Calculated properties

r²SCAN+rVV10 predicts that Mn5S8 (C2/m, monoclinic) has a density of 3.74 g/cm³, an energy above competing phases of 16 meV/atom, a cohesive energy of 4.10 eV/atom and a states at Fermi level of 0.28 per eV per atom. DFT (r2SCAN) predicts that Lu2WRu6Sn3 (Immm) has a shear modulus of 107 GPa and a Young's modulus of 272 GPa.